DFT results

Task: estimate the r²SCAN result for Mn₂Mg₃LiTe₆ [No. 1].
Answer: crystallographic density Dx 4.08 g/cm3, signed distance to the hull of all other phases (positive above) 63 meV per atom, cohesive energy per atom 3.05 eV/atom and electronic DOS g(EF) 0.32 per eV per atom

Task: estimate the r2SCAN+rVV10 result for Sn2SeS3 [Pm].
Answer: crystallographic density Dx 4.77 g/cm3, signed distance to the hull of all other phases (positive above) 7 meV per atom and cohesive energy per atom 3.64 eV/atom

Q: What does r2SCAN+rVV10 give for K2Cu2ClF5 [P4/mbm]?
A: The crystallographic density Dx is 3.79 g/cm3, the signed distance to the hull of all other phases (positive above) is 42 meV per atom and the cohesive energy per atom is 3.80 eV/atom.

Q: What does r²SCAN give for PrSeS [No. 14]?
A: The crystallographic density Dx is 5.73 g/cm3 and the signed distance to the hull of all other phases (positive above) is 45 meV per atom.